{"formula": "diffusion of the Ni vacancy along the coincidence interface of Si-terminated NiSi2(111) with Si-terminated 3C-SiC(111)", "case": "9:13 coincidence cell, rotation angle 13.9°, SiC strained by 2.9% and 2.9%", "xc": "RPBE", "remark": "the same calculation in r2SCAN missed its lab check; an idealized interface", "energy of the defect at the boundary minus that of the same defect in bulk NiSi₂ [eV]": -0.62}
{"formula": "diffusion of the Ni vacancy along the coincidence interface of Si-terminated NiSi2(111) with Ti-terminated TiN(111)", "case": "matched at 7:12 surface cells, rotated by 10.9°, TiN strained by -2.8% and -2.8%", "xc": "PBEsol", "remark": "the same calculation in r2SCAN missed its lab check; an idealized interface", "energy of the defect at the boundary minus that of the same defect in bulk NiSi₂ [eV]": -0.37}